LuCoSi (Pnma) was studied in r2SCAN meta-GGA, where its shear modulus equals 76 GPa and its Young's modulus equals 189 GPa. K2TaNbO6 (Cm, No. 8) was studied in HSE06 hybrid DFT, where its theoretical band gap equals 3.72 eV. As measured, KTa0.5Nb0.5O3 (alloy) has a band gap of 3.6 eV.